| compound | space group | case | functional | Allen–Dynes logarithmic average frequency [meV] | r2SCAN London penetration depth λ_L in the clean limit, including any SOC correction [nm] | ξ_0 (clean limit, r2SCAN + any SOC correction) [nm] | r2SCAN pairing gap variation over the Fermi surface, with spin-orbit correction if any [%] | product λ⟨ω²⟩ of EPC constant and mean square phonon frequency in r2SCAN, with any SOC correction [meV²] |
|---|---|---|---|---|---|---|---|---|
| ScZrN2 | R-3m | spin-orbit: if heavy | r2SCAN | 39.3 | 37 | 186 | 36 | 1150 |